| Formula | Symmetry | Case | Functional | Remark | Result |
|---|---|---|---|---|---|
| gas-phase silylation MoHCp(CO)3 + SiH4 → MoH(SiH3)(CO)3 + CpH | - | - | ωB97X-D3(BJ) | a species has a lower, rearranged form; an atom bridges the metal and another atom in the product | Mo-Si distance (new bond, first product) 2.28 Å; Mayer bond index for the Mo-Si bond formed in the first product 0.95; partial atomic charge (Hirshfeld) on Mo in product 1 0.21 e |
| SiO₂-covered Si(110) | - | Si atom (bonded to 3 O at 1.62 to 1.64 Å and 1 Si at 2.54 Å; 1.4 Å from the defect's centre; 2.2 Å into the amorphous SiO2 from the interface) at an O vacancy (charge 0; 0.9 Å into the amorphous SiO2 from the interface) in a stack | r2SCAN ΔSCF on HSE06 geometries | atoms' shifts narrowly missed their lab check; one small model of the interface; the frozen core made Si's shifts 12% too large in test molecules | ΔE_B(Si 2p) relative to the same atom in the defect-free system -0.82 eV |
| a-InGaZnO₄ model prepared by cooling at 3 K/ps | - | In atom (neighbours O at 2.14, 2.18, 2.19, 2.41 and 2.43 Å; H at 1.78 Å; nearest metal Ga at 3.20 Å; 1.78 Å from the defect) at an O vacancy holding one H (charge -1; as H on metal; the missing O was bonded to 1 In, 1 Ga and 1 Zn; nearest metals Zn at 1.7 Å, In at 2.0 Å, Ga at 2.6 Å, Ga at 3.4 Å and Ga at 3.6 Å) | r²SCAN | such values missed their lab check, which had only other elements; a learned potential made the glass; metals trap two of the electrons, and in HSE06 such forms are almost never as stable as charge +1 | ¹¹⁵In quadrupolar coupling constant C_Q -355 MHz; quadrupole asymmetry parameter η 0.16 |
| tungsten | Im3̄m, cubic | Cl atom adsorption on the (110) surface, step-site Cl bonded to 2 edge W, non-reconstructed (5 4 1̄) slab, steps ∥ [11̄1], 11.6 Å terraces, 8.2 Å of step per adsorbate | GGA-PBEsol | converged only to about 0.04 eV | work-function shift Δφ with respect to the clean surface 0.00 eV |
| amorphous In-Ga-Zn oxide (In:Ga:Zn = 1:3:6) | - | defect-free, quenched sample 8 | r2SCAN ΔSCF | such values missed their lab check; a learned potential made the glass | Δ[E_B(O 1s) − E_B(In 3d)] (mean binding energies, relative to crystalline In₂O₃) 0.26 eV; shift in mean XPS binding energy difference (O 1s − Ga 2p), referenced to crystalline β-phase Ga₂O₃ -0.22 eV; Δ[E_B(O 1s) − E_B(Zn 2p)] (mean binding energies, relative to crystalline ZnO) -0.32 eV |
| the aqueous cleavage of the Si-N bond of SiCl(OH)2-NHSiH3 (a cluster model of nitride with leftover Cl) by H2F3⁻ | - | 3 further explicit waters, etchant at 1 mol/L, associative path | LC-ωPBE-D3(BJ)/SMD//B3LYP-D4 | this method missed its lab check | Gibbs energy change ΔG for forming the prereaction complex from the separated reactants at 25 °C 12.9 kJ/mol; ΔG at 25 °C from the separated reactants to the first transition state (Si–F bond formation with hydrogen transfer) 41.0 kJ/mol; ΔG of the first intermediate (adduct) vs. separated reactants at 25 °C 9.7 kJ/mol; Gibbs free energy of the second transition state (H transfer) relative to the separated reactants at 25 °C 22.0 kJ/mol; ΔG of the second intermediate vs. separated reactants (adduct, 25 °C) -8.3 kJ/mol; G_rel of the 3rd TS (Si-N bond-breaking step, T = 25 °C, zero at isolated reactants) 5.2 kJ/mol |
| short-circuited TiN(111)/Hf₀.₅Zr₀.₅O₂(001)/TiN(111) capacitor with a polar Pca2_1 film and Ti-terminated electrodes | - | 8 cation planes thick, ordered alloy, rock-salt TiN strained to fit the film, abrupt single-domain model, polarization counted from cubic fluorite, with Hf in place of all the outermost cations at its top interface, polarized away from the top interface | PBEsol on r2SCAN+rVV10 geometries | not checked against measurements; the film became distorted at an interface; the reference film became distorted at an interface | top-interface CBO shift from the stoichiometric-interface value -0.09 eV |
| wurtzite AlN | P63mc | Ga on Al's site next to Li on Al's site, charge -1, spin 1/2, about Cs symmetry, nucleus: Ga with 4 N at 1.92 to 1.97 Å, part of the defect, 1.93 Å from the atom with the most spin | HSE | the isotropic part lacks core polarization | isotropic hyperfine parameter a(⁶⁹Ga) -91.0 MHz; ⁶⁹Ga anisotropic hyperfine parameter b (A∥ = a + 2b) -0.51 MHz |